First-principles data

[hybrid DFT (HSE06)] tetragonal (P42/nmc) ZrO2 with Ge on 12.5% of the cation sites, with the dopants filling adjacent cation planes in turn, normal to the polar phase's a axis, stress-free, Zr28Ge4O64 cell (remark: not checked against measurements; the tetragonal cell is distorted, and is tetragonal only on average): mean optical permittivity = 4.63
[DFT-PBEsol] single Si adatom on the Y-terminated surface of the CrB-type YSi(010) slab, ideal cut, lowest-energy termination (remark: the same calculation in r2SCAN missed its lab check on pure metals' adatoms; this ideal face wouldn't be stable in equilibrium): migration barrier (along [001]) = 1.32 eV, migration barrier (across [001]) = 2.33 eV
[r2SCAN+rVV10] unsupported (101) nanosheet comprising 8 cationic layers of orthorhombic Pca21-HfO2, polar axis c, with 3 H2O taken up on each face per 36 Å² cell (remark: this method missed its lab check; includes the effect of the field from its faces' net charge; it may have no barrier to the lower form; only metastable): energy change from the bare film (per H2O taken up, negative if favorable) = -1.623 eV
[LAK on r2SCAN geometries] amorphous In-Ga-Zn oxide (In:Ga:Zn = 1:3:6), H atom (neighbours In at 1.73 Å (which has 4 O), Zn at 2.00 Å (4 O); nearest O at 2.29 and 2.77 Å) at an O vacancy holding one H (charge -1; as H on metal; the missing O was bonded to 1 In and 2 Zn; nearest metals Zn at 1.8 Å, In at 2.1 Å, Zn at 2.8 Å, Zn at 2.8 Å and Zn at 3.0 Å) (remark: such values missed their lab check, which had only other elements; a learned potential made the glass; it may ionize in a larger cell; metals trap two of the electrons, and in HSE06 such forms are almost never as stable as charge +1): quadrupole coupling C_Q of ²H = 0.060 MHz, field-gradient asymmetry η = 0.17
[r2SCAN ΔSCF on r2SCAN+rVV10 geometries] α-cristobalite SiO2(101) surface with 4.9 single silanol groups per nm², surface O atom (bonded to Si, and to Si of the adsorbate; 0.4 Å below the adsorbate-free surface's top heavy atom) beside the adsorbed product of the step O-H* + SiPh(OMe)3 → O-Si(OMe)3* + C6H6, coverage 0.61 per nm² (remark: its lab check passed, but had no case like this; the product may have lower forms): core-level O 1s binding energy (from the vacuum level of the adsorbate-free surface, calibrated to one measured line) = 538.20 eV, core-level O 1s binding-energy shift (relative to the substrate's own line) = 0.23 eV, initial-state part of the O 1s shift (relative to the substrate's own line) = 0.20 eV, final-state (screening) part of the O 1s shift (relative to the substrate's own line) = 0.03 eV
[CCSD(T)//PBE0-D3(BJ)] gas-phase reaction Ir(allyl)(CO)3 → Ir(allyl)(CO)2 + CO (remark: not checked against measurements): bond dissociation enthalpy at 298 K = 61.7 kJ/mol
[DFT (r2SCAN)] interstitial O in amorphous In-Ga-Zn oxide (In:Ga:Zn = 10:1:1), at a site where it rests at charge 0 as a peroxide ion, with O bonded to In at 2.23 Å, In at 2.25 Å, and O bonded to Zn at 1.97 Å, In at 2.26 Å, In at 2.41 Å, Fermi level at the conduction band minimum, against ½O2 (remark: a learned potential made the glass; not checked against measurements, and a related check on crystals missed; a single hole may be bound too weakly; one site in one model): formation energy (charge -1) = 0.50 eV
[PBE0-D3(BJ)//ωB97X-D3(BJ)] gas-phase dissociation MgCl(OSiMe3) → Mg(OSiMe3) + Cl (remark: not checked against measurements): bond dissociation energy at 0 K = 4.65 eV